Calculated properties

Co3Cu in R-3m, No. 166
functional: hybrid DFT (HSE06)
remark: doubtful: it includes the strain energy of another functional's geometry
E_form: -0.03 eV atom⁻¹

CsK3Hf4Te8 in R3m, No. 160
functional: DFT-PBEsol
E_form: -0.87 eV atom⁻¹